Calculated properties

Q: What does r2SCAN molecular dynamics give for the recoil ejection of Cl from the surface of Si(111), with one Cl on each top Si atom (kick along the outward normal to the Cl atom, which has 1 Cl-Si bond to the surface and is outermost, 1.15 nm² cell at 0 K, one trajectory after a recoil of 4.977 eV)?
A: The local magnetic moment in the atomic spheres of the Cl at 10.26 fs is 0.00 Bohr magnetons, the local magnetic moment in the atomic spheres of the Cl at 23.04 fs is 0.00 Bohr magnetons, the local magnetic moment in the atomic spheres of the Cl at 39.39 fs is 0.00 Bohr magnetons, the local magnetic moment in the atomic spheres of the Cl at 57.44 fs is 0.40 Bohr magnetons and the local magnetic moment in the atomic spheres of the Cl at 85.27 fs is 0.46 Bohr magnetons.